First-principles data

Task: estimate the r2SCAN result for a Zn atom (bonded to 3 O; to 4 O without the defect; 2.52 Å from the defect) at an O vacancy holding two H (charge +2; as one H on metal and a hydroxyl; the missing O was bonded to 1 In, 1 Ga and 2 Zn; nearest metals Ga at 1.8 Å, In at 2.1 Å, Zn at 2.4 Å, Zn at 2.5 Å and In at 3.5 Å) in InGaZnO4 (amorphous, quench rate = 270 K/ps) (remark: such values missed their lab check; a learned potential made the glass).
Answer: quadrupole coupling C_Q of ⁶⁷Zn 50.5 MHz and field-gradient asymmetry η 0.16

Q: What does LAK on r2SCAN geometries give for a Zn atom (bonded to 4 O; 3.90 Å from the defect) at an O vacancy holding two H (charge +2; as one H on metal and a hydroxyl; the missing O was bonded to 3 In and 1 Zn; nearest metals In at 2.0 Å, In at 2.5 Å, In at 2.6 Å, Zn at 2.6 Å and In at 3.6 Å) in amorphous InGaZnO_x (In/Ga/Zn molar ratio 5/1/3) (remark: such values missed their lab check; a learned potential made the glass)?
A: The quadrupole coupling C_Q of ⁶⁷Zn is 25.3 MHz.

Task: estimate the HSE06 on r2SCAN geometries result for a Zn atom (with a share of the trapped electrons; neighbours O at 1.92, 1.92 and 1.98 Å; nearest metal Ga at 2.51 Å; 4.36 Å from the defect) at an O vacancy holding one H (charge -1; as H on metal; the missing O was bonded to 2 In, 1 Ga and 1 Zn; nearest metals In at 2.0 Å, In at 2.2 Å, Ga at 2.2 Å, Zn at 2.3 Å and Ga at 3.5 Å) in amorphous InGaZnO_x (In/Ga/Zn molar ratio 1/3/2) (remark: such values missed their lab check; a learned potential made the glass; metals trap two of the electrons, and in HSE06 such forms are almost never as stable as charge +1).
Answer: quadrupole coupling C_Q of ⁶⁷Zn -13.9 MHz and field-gradient asymmetry η 0.12

Task: estimate the r2SCAN result for a Zn atom (bonded to 5 O; 3.70 Å from the defect) at interstitial H (charge -1; as a hydroxyl; nearest metals Zn at 2.4 Å, Zn at 2.4 Å, Zn at 2.6 Å, Zn at 2.7 Å and In at 2.7 Å) in amorphous InGaZnO_x (In/Ga/Zn molar ratio 1/3/6) (remark: such values missed their lab check; a learned potential made the glass; it may ionize in a larger cell; metals trap two of the electrons, and in HSE06 such forms are almost never as stable as charge +1).
Answer: quadrupole coupling C_Q of ⁶⁷Zn 9.4 MHz and field-gradient asymmetry η 0.86

Task: estimate the LAK on r2SCAN geometries result for a Zn atom (bonded to 3 O and 1 H; to 4 O without the defect; 1.72 Å from the defect) at interstitial H (charge -1; as H on metal; nearest metals Zn at 1.7 Å, Zn at 1.7 Å, Zn at 2.8 Å, Ga at 2.8 Å and Zn at 3.1 Å) in Ga-Zn-O in the amorphous phase (Ga:Zn at. ratio 1:2) (remark: such values missed their lab check; a learned potential made the glass; usually not the lowest form at this charge; the sign means little, as η is near 1).
Answer: quadrupole coupling C_Q of ⁶⁷Zn -18.4 MHz

Q: What does r2SCAN give for a Zn atom (bonded to 4 O at 1.85 to 2.06 Å) in amorphous In-Ga-Zn oxide (In:Ga:Zn = 1:1:2) (defect-free, quenched sample 2) (remark: such values missed their lab check; a learned potential made the glass; the sign means little, as η is near 1)?
A: The quadrupole coupling C_Q of ⁶⁷Zn is -23.7 MHz and the field-gradient asymmetry η is 0.92.

Q: What does r2SCAN give for a Zn atom (bonded to 4 O at 1.97 to 2.09 Å) in amorphous In-Zn oxide (In:Zn = 1:5) (defect-free, quenched sample 2) (remark: such values missed their lab check; a learned potential made the glass)?
A: The quadrupole coupling C_Q of ⁶⁷Zn is 21.2 MHz and the field-gradient asymmetry η is 0.49.

Task: estimate the r2SCAN result for a Zn atom (bonded to 5 O at 1.98 to 2.25 Å) in amorphous InGaZnO_x (In/Ga/Zn molar ratio 1/1/4) (defect-free, quenched sample 1) (remark: such values missed their lab check; a learned potential made the glass).
Answer: quadrupole coupling C_Q of ⁶⁷Zn -13.1 MHz and field-gradient asymmetry η 0.49

Task: estimate the HSE06 on r2SCAN geometries result for a Zn atom (bonded to 4 O at 1.90 to 2.10 Å) in amorphous In-Zn oxide (In:Zn = 1:3) (defect-free, quenched sample 2) (remark: such values missed their lab check; a learned potential made the glass).
Answer: quadrupole coupling C_Q of ⁶⁷Zn -28.5 MHz

Task: estimate the HSE06 on r2SCAN geometries result for a Zn atom (bonded to 4 O; 3.99 Å from the defect) at an O vacancy holding one H (charge +1; as H on metal; the missing O was bonded to 4 In; nearest metals In at 1.9 Å, In at 2.3 Å, In at 2.3 Å, In at 2.4 Å and In at 3.8 Å) in amorphous InGaZnO_x (In/Ga/Zn molar ratio 5/1/6) (remark: such values missed their lab check; a learned potential made the glass).
Answer: quadrupole coupling C_Q of ⁶⁷Zn -15.2 MHz

Q: What does LAK on r2SCAN geometries give for a Zn atom (bonded to 4 O at 1.94 to 2.06 Å) in amorphous InGaZnO_x (In/Ga/Zn molar ratio 3/1/2) (defect-free, quenched sample 3) (remark: such values missed their lab check; a learned potential made the glass)?
A: The quadrupole coupling C_Q of ⁶⁷Zn is 33.5 MHz.

Q: What does r2SCAN give for a Zn atom (bonded to 4 O; 2.22 Å from the defect) at an O vacancy (charge +2; the missing O was bonded to 1 Ga and 3 Zn; nearest metals Zn at 2.1 Å, Zn at 2.2 Å, Zn at 2.3 Å, Ga at 2.4 Å and Zn at 3.5 Å) in Ga-Zn-O in the amorphous phase (Ga:Zn at. ratio 1:5) (remark: such values missed their lab check; a learned potential made the glass; includes a lasting rearrangement of the glass)?
A: The quadrupole coupling C_Q of ⁶⁷Zn is 34.0 MHz and the field-gradient asymmetry η is 0.32.

Q: What does r2SCAN give for a Zn atom (bonded to 4 O; 3.54 Å from the defect) at an O vacancy holding one H (charge +1; as H on metal; the missing O was bonded to 1 In, 1 Ga and 2 Zn; nearest metals Zn at 2.0 Å, Zn at 2.0 Å, Ga at 2.2 Å, In at 2.9 Å and Zn at 3.1 Å) in amorphous InGaZnO_x (In/Ga/Zn molar ratio 2/1/2) (remark: such values missed their lab check; a learned potential made the glass; includes a lasting rearrangement of the glass)?
A: The quadrupole coupling C_Q of ⁶⁷Zn is -29.6 MHz and the field-gradient asymmetry η is 0.80.

Q: What does HSE06 on r2SCAN geometries give for a Zn atom (bonded to 4 O; 3.08 Å from the defect) at an O vacancy (charge +2; the missing O was bonded to 2 Ga and 1 Zn; nearest metals Ga at 1.9 Å, Ga at 2.0 Å, Zn at 2.2 Å, Zn at 3.1 Å and Ga at 3.2 Å) in Ga-Zn-O in the amorphous phase (Ga:Zn at. ratio 1:1) (remark: such values missed their lab check; a learned potential made the glass; the sign means little, as η is near 1)?
A: The quadrupole coupling C_Q of ⁶⁷Zn is -25.0 MHz.

Q: What does r2SCAN give for a Zn atom (bonded to 4 O; 3.49 Å from the defect) at an O vacancy holding one H (charge +1; as H on metal; the missing O was bonded to 1 In, 1 Ga and 2 Zn; nearest metals Ga at 1.7 Å, Zn at 2.1 Å, In at 2.5 Å, Zn at 2.8 Å and Zn at 3.5 Å) in amorphous InGaZnO_x (In/Ga/Zn molar ratio 4/2/3) (remark: such values missed their lab check; a learned potential made the glass)?
A: The quadrupole coupling C_Q of ⁶⁷Zn is 4.9 MHz and the field-gradient asymmetry η is 0.80.